First-principles data

r2SCAN with HSE06 band edges predicts that a Be dopant on a B site (Be_B) in orthorhombic MgCoBO4 (space group Pnma) (at the defect's most favorable μ limit) (remark: further charges may be stable) has an E_form (E_F at midgap) of 0.92 eV.
r2SCAN with HSE06 band edges predicts that a Ga antisite on the S site (Ga_S) in orthorhombic AGS (under growth conditions most conducive to the defect, on the 4a site at (0.1, 0.14, 0.61)) (remark: further charges may be stable) has an E_form (E_F at midgap) of 2.67 eV.